Calculated properties

ordered Ge0.5Si2.5C(11-20) slab in P3m1, 5.0 Å film
functional: r2SCAN meta-GGA
work function: 5.3 eV